L11 CuNi | RPBE (remark: doubtful) | D(E) averaged from about 0.2 eV below to about 0.2 eV above E_F: 0.831 states/eV per atom
Cu2Sc (I4/mmm, no. 139), +1.6% (001) biaxial strain, out-of-plane dimension fixed | PBE+rVV10L | D(E) averaged from about 0.2 eV below to about 0.2 eV above E_F: 0.402 states/eV per atom | average Fermi velocity: 4.963 10⁵ m/s | energy relative to the unstrained structure: 4.727 meV/atom | average in-plane stress (σ_xx + σ_yy)/2 (tensile > 0): 3.325 GPa
D023 Al3Zr (I4/mmm, no. 139), -2% (001) biaxial strain | DFT-r2SCAN | D(E) averaged from about 0.2 eV below to about 0.2 eV above E_F: 0.233 states/eV per atom | energy relative to the unstrained structure: 12.29 meV/atom | average in-plane stress (σ_xx + σ_yy)/2 (tensile > 0): -6.021 GPa
W3GaN (Pm-3m), -3.6% uniaxial strain along [001] | LDA (VWN) | D(E) averaged from about 0.2 eV below to about 0.2 eV above E_F: 0.447 states/eV per atom
Si5C3 (R3m, no. 160), 3 GPa | r²SCAN+D3(BJ) | D(E) averaged from about 0.2 eV below to about 0.2 eV above E_F: 0.263 states/eV per atom
TiNbBa2O6 (P4/mmm, no. 123) | DFT-r2SCAN | D(E) averaged from about 0.2 eV below to about 0.2 eV above E_F: 0.230 states/eV per atom
Te (Pm-3m, no. 221), -2% (001) biaxial strain | WC | D(E) averaged from about 0.2 eV below to about 0.2 eV above E_F: 0.534 states/eV per atom | average Fermi velocity: 15.98 10⁵ m/s
Si4GeC3 (P-43m, no. 215), +1% strain applied along the [111] axis | DFT-PBE (remark: doubtful) | D(E) averaged from about 0.2 eV below to about 0.2 eV above E_F: 0.112 states/eV per atom